{"compound": "tetragonal Ga₂S₂Te", "space_group": "No. 109", "system": "neutral Cu interstitial, pure-element reservoirs, 30-atom supercell", "method": "PBE", "remark": "doubtful: it includes the strain energy of another functional's geometry", "energy of formation [eV]": 1.7}
{"compound": "orthorhombic ordered Sn₀.₅Si₀.₅O₂", "space_group": "No. 65", "system": "neutral Sn on the Si site, biaxially strained by +0.8% in the (001) plane (tetragonal {001}), cell of 24 atoms, relative to the elemental phases", "method": "MACE-MPA-0+D3(BJ) (machine-learned potential)", "energy of formation [eV]": 3.2}